DFT results

MgGeSb2 (P3m1), (11-20) facet, d_slab = 8.9 Å | DFT-r2SCAN | E_vac − E_VBM 4.92 eV